{"formula": "monoclinic GaTe", "sg": "C2/m", "case": "sheet, 2 layers", "xc": "MACE-MPA-0+D3(BJ) (machine-learned potential)", "cleaving energy [J/m²]": 0.34}
{"formula": "Cl2Lu2Pb", "sg": "R-3m, rhombohedral", "case": "ultrathin sheet, layer number N = 1", "xc": "r2SCAN+rVV10", "ionisation energy [eV]": 3.37}